First-principles data

compound; space group; system; method; remark; result
AuHf2As4; No. 115; -; PET-MAD-S 1.6 (machine-learned potential); without LO-TO splitting; highest zone-center phonon frequency 239 cm⁻¹
MnIrCoGe; F-43m; -; r²SCAN; -; "density 12.10 g/cm³; mean distance to the nearest neighbour 2.565 Å; lattice constant a 5.924 Å; mean distance from the Ir site to its 8 nearest neighbours 2.565 Å"
AgGdOSe; No. 129; -; HSE; -; volume 19 Å³ per atom
CaTlSbCl6; No. 149; cell parameters taken from CsCaSbCl6; B3PW91; -; calculated band gap 4.5 eV